First-principles data

amorphous In-Ga-Zn oxide (In:Ga:Zn = 3:1:1), O atom (bonded to 3 In and 1 Ga at 1.95 to 2.18 Å), defect-free, quenched sample 3 | LAK on r2SCAN geometries (remark: such values missed their lab check; a learned potential made the glass) | quadrupole coupling C_Q of ¹⁷O: 2.29 MHz
gas-phase dissociative ionization e⁻ + Ir(EtCp)(C2H4) → Ir(EtCp)⁺ + C2H4 + 2 e⁻ | ωB97M-V//ωB97X-D3(BJ) (remark: not checked against measurements) | thermochemical threshold energy at 0 K: 9.13 eV
tantalum mononitride (space group P-6m2, No. 187), freestanding 0.51-nm-thick (10-10)-oriented thin film, 4 atomic layers thick, inequivalent surfaces, Ta termination on top, current in the [1-210] direction at 300 K | PBEsol + non-self-consistent spin-orbit coupling on rescaled r2SCAN geometries (remark: not checked against measurements; a lower magnetic state may have been missed) | ballistic conductance per width (Fermi level shifted by -0.2 eV): 6.46 G₀/nm | ballistic conductance per width (Fermi level shifted by -0.1 eV): 6.34 G₀/nm | ballistic conductance per width (Fermi level shifted by +0.1 eV): 5.06 G₀/nm | ballistic conductance per width (Fermi level shifted by +0.2 eV): 5.40 G₀/nm
hydroxylated m-ZrO2(-111) surface (4.5 bridging OH/nm²), reaction MoOF4 → MoOF3* + F*, supercell area of 1.33 nm² | HSE06-D3(BJ)//r2SCAN+rVV10 (remark: r2SCAN+rVV10 missed its lab check on barriers; includes a rearrangement of the surface) | activation barrier (from the adsorbed state): 1.56 eV